DFT results

r2SCAN+rVV10 gives the (001) surface of Ni8Sb (space group I4/mmm) (3.6 Å film) a density of states within about 0.2 eV of the Fermi energy of 1.150 states/eV per atom, a spin polarization ratio near the Fermi energy of -84.92 % and a maximum spin magnetic moment on a single atom of 0.763 μ_B. r2SCAN meta-GGA gives the cubic La2RuPd (110) surface (space group Fm-3m, no. 225) (film thickness 7.5 Å) a mean nearest-neighbor separation of 2.976 Å, a slab thickness between the outermost nuclei of 5.140 Å and a shortest interatomic distance of 2.771 Å. r2SCAN meta-GGA predicts that the orthorhombic BaO6Cl2 (010) surface (space group Fdd2, no. 43) (film thickness 6.7 Å) has a surface energy per unit area of 0.2 J/m^2. r2SCAN meta-GGA gives the tetragonal SrScHfPt2 (100) surface (space group I-4m2, no. 119) (film thickness 4.5 Å) a mean nearest-neighbor separation of 2.656 Å, a slab thickness between the outermost nuclei of 2.815 Å and a shortest interatomic distance of 2.491 Å. r2SCAN meta-GGA predicts that Cu2HfSe2Te (space group P-1) has an a-axis lattice constant of 3.961 Å, a b of 7.207 Å and a unit-cell edge length c of 10.07 Å. DFT (PBEsol) gives CdIn2SiAs4 (space group I-42m) a B0 of 61 GPa. BEEF-vdW gives the tetragonal Fe5AlSi4 (101) surface (space group P4/mmm, no. 123) (film thickness 10.8 Å) (remark: doubtful: it includes the strain energy of another functional's geometry) a surface energy per unit area of 2.9 J/m^2. r2SCAN meta-GGA predicts that the rhombohedral KPtF6 (11-20) surface (space group R-3, no. 148) (film thickness 3.7 Å) has a work function Φ of 8.5 eV. HSE03 predicts that a magnesium-for-titanium substitution in C54 TiSi2 (space group Fddd, no. 70) (25% Mg substitution) (remark: doubtful: the average over energy may be far from the value at the Fermi level itself, and can even change the other way) has a density of states within about 0.4 eV of the Fermi energy of 0.291 states/eV per atom. DFT (PBEsol) predicts that orthorhombic CaInClBr2 (space group Cmcm, no. 63) has a vt (polycrystal) of 1.618 km/s and an elastic Debye temperature θD of 173.7 K. r2SCAN+rVV10 predicts that an arsenic-for-tin substitution in monoclinic SnC2O4 (space group C2/c, no. 15) (substituted fraction x = 1/6) has a total spin moment ms of the cell of 1 μ_B and a maximum spin magnetic moment on a single atom of 0.056 μ_B. HSE06 hybrid DFT predicts that a bromine-for-carbon substitution (4-fold site) in rhombohedral Al8C3N4 (space group R-3m, no. 166) (substituted fraction x = 1/9) has a substitution energy of 3.7 eV. r2SCAN meta-GGA predicts that the orthorhombic HfRuSi (100) surface (space group Pnma, no. 62) (film thickness 12.7 Å) has a density of states within about 0.2 eV of the Fermi energy of 0.608 states/eV per atom. DFT (PBEsol) predicts that a (100) film of LaNiCuSi2 (about 8 Å thick (on the ordered crystal's own axes), with Au for the outermost Cu) has a work function Φ of 4.0 eV. HSEsol gives a neutral missing germanium atom (site 2 of 5) in trigonal Sn6Ge5Si (space group P3m1, no. 156) (supercell of 36 atoms) a density of states within about 0.4 eV of the Fermi energy of 0.173 states/eV per atom. r2SCAN meta-GGA predicts that a cobalt-for-copper substitution in hexagonal LaNi3Cu2 (space group P6/mmm, no. 191) (substituted fraction x = 1/12) has a substitution energy of 0.5 eV.